Simulation summary

Q: What does HSE06 hybrid DFT give for the Ag4CuAl3 (110) surface (No. 10) (12.3 Å thin film) (remark: doubtful: it includes the strain energy of another functional's geometry)?
A: The surface energy γ is 0.81 J/m².

Q: What does N12 give for the Pd3AuSn2Sb6 (0001) surface (No. 148) (7.5 Å thin film) (remark: doubtful: it includes the strain energy of another functional's geometry)?
A: The surface energy γ is 0.78 J/m².

Q: What does HSE06 hybrid DFT give for the Ir6Al2B (111) surface (No. 225) (18.1 Å thin film) (remark: doubtful: it includes the strain energy of another functional's geometry)?
A: The surface energy γ is 2.52 J/m².

Task: estimate the MS-PBEl result for the (101) surface of YbPb (P4/mmm) (13.8 Å film) (remark: doubtful: it includes the strain energy of another functional's geometry).
Answer: surface energy γ 0.59 J/m²

Task: estimate the MACE-MPA-0 (machine-learned potential) result for the LaYRuPd (110) surface (No. 216) (7.4 Å thin film).
Answer: surface energy γ 0.90 J/m²

Q: What does DFT (PBEsol) give for the IrGaAl4 (010) surface (No. 141) (10.5 Å thin film)?
A: The surface energy γ is 1.44 J/m².

Q: What does r2SCAN meta-GGA give for the Y3CuGa2Al3 (10-10) surface (No. 189) (12.0 Å thin film)?
A: The surface energy γ is 1.36 J/m².

Q: What does DFT-LDA give for the Zr4Al (001) surface (No. 87) (8.5 Å thin film) (remark: doubtful: it includes the strain energy of another functional's geometry)?
A: The surface energy γ is 1.78 J/m².

Q: What does r2SCAN meta-GGA give for the (100) surface of ZrRhAg2 (I4/mmm) (5.7 Å film)?
A: The surface energy γ is 1.89 J/m².

Q: What does vdW-DF give for the SrCa2Ga2 (100) surface (No. 139) (7.3 Å thin film) (remark: doubtful: it includes the strain energy of another functional's geometry)?
A: The surface energy γ is 0.71 J/m².

Task: estimate the TM result for the Ti6C3O2 (110) surface (No. 12) (8.7 Å thin film) (remark: doubtful: it includes the strain energy of another functional's geometry).
Answer: surface energy γ 3.08 J/m²

Q: What does HSE06 hybrid DFT give for the YPdAuAg (100) surface (No. 119) (8.3 Å thin film) (remark: doubtful: it includes the strain energy of another functional's geometry)?
A: The surface energy γ is 1.09 J/m².

Task: estimate the SCAN+rVV10 result for the BeAg2I4 (101) surface (No. 121) (11.2 Å thin film) (remark: doubtful: it includes the strain energy of another functional's geometry).
Answer: surface energy γ 0.16 J/m²

Q: What does r2SCAN meta-GGA give for the Li3SbNi2O6 (010) surface (No. 12) (8.9 Å thin film)?
A: The surface energy γ is 1.36 J/m².

Task: estimate the r2SCAN meta-GGA result for the (010) surface of La2ZnSi (P21/m) (8.2 Å film).
Answer: surface energy γ 0.99 J/m²

Task: estimate the HISS result for the Mg4GaSn (101) surface (No. 123) (3.8 Å thin film) (remark: doubtful: it includes the strain energy of another functional's geometry).
Answer: surface energy γ 0.60 J/m²

Q: What does MACE-MPA-0 (machine-learned potential) give for the Np2Rh2In (100) surface (No. 127) (3.7 Å thin film)?
A: The surface energy γ is 1.35 J/m².

Task: estimate the DFT (PBEsol) result for the PbCdSnTe3 (010) surface (No. 44) (12.6 Å thin film).
Answer: surface energy γ 0.20 J/m²

Q: What does r2SCAN+D3(BJ)-ATM give for the Hf3RhPd2Al3 (10-10) surface (No. 189) (6.2 Å thin film)?
A: The surface energy γ is 2.35 J/m².

Task: estimate the DFT (PBEsol) result for the CeNiZn (10-10) surface (No. 189) (5.9 Å thin film).
Answer: surface energy γ 1.62 J/m²

Task: estimate the HSE06 hybrid DFT result for the C14 Mg2Lu (10-10) surface (10.2 Å thin film) (remark: doubtful: it includes the strain energy of another functional's geometry).
Answer: surface energy γ 0.94 J/m²

Task: estimate the r2SCAN meta-GGA result for the In5Sn (10-10) surface (No. 155) (4.9 Å thin film) (remark: doubtful: it includes the strain energy of another functional's geometry).
Answer: surface energy γ 0.34 J/m²

Task: estimate the HSEsol result for the FeNi5 (110) surface (No. 123) (10.4 Å thin film) (remark: doubtful: it includes the strain energy of another functional's geometry).
Answer: surface energy γ 2.02 J/m²

Q: What does DFT (PBEsol) give for the CrZrCN (11-20) surface (No. 160) (4.7 Å thin film) (remark: not the ground state)?
A: The surface energy γ is 2.64 J/m².

Task: estimate the PET-OMAD-S (machine-learned potential) result for the Sc2Au3Ag (110) surface (No. 99) (12.4 Å thin film).
Answer: surface energy γ 1.14 J/m²

Q: What does PET-OMat-S+D3(BJ) (machine-learned potential) give for the ordered In0.8Ga0.2P0.2Sb0.8 (010) surface (No. 8) (6.7 Å thin film)?
A: The surface energy γ is 0.59 J/m².

Task: estimate the PBEsol+U result for the AcZnPO (100) surface (No. 129) (6.1 Å thin film) (remark: doubtful: it includes the strain energy of another functional's geometry).
Answer: surface energy γ 1.02 J/m²

Task: estimate the HISS result for the (100) surface of Ti4Co (I4/m) (14.0 Å film) (remark: doubtful: it includes the strain energy of another functional's geometry).
Answer: surface energy γ 2.34 J/m²

Q: What does DFT (PBEsol) give for the (110) surface of Sc4AgZn5 (P4/mmm) (4.6 Å film)?
A: The surface energy γ is 1.32 J/m².

Task: estimate the MEAM (force field) result for the PtCu3 (0001) surface (No. 194) (4.2 Å thin film).
Answer: surface energy γ 1.37 J/m²

Task: estimate the HSE06 hybrid DFT result for the (001) surface of PdCuSn (I4/mmm) (13.5 Å film) (remark: doubtful: it includes the strain energy of another functional's geometry).
Answer: surface energy γ 0.82 J/m²

Task: estimate the CHGNet 0.3.0 (machine-learned potential) result for the EuIrSn2 (010) surface (No. 63) (16.5 Å thin film).
Answer: surface energy γ 0.32 J/m²